First-principles data

r2SCAN+rVV10 gives the reaction OH* + aniline → NHPh* + H2O on amorphous Al2O3 with 7.2 OH per nm² (1.11 nm² cell) (remark: one patch of a glass that a learned potential made; the slab has a lower form) a length of the new Al-N bond in the product of 1.82 Å.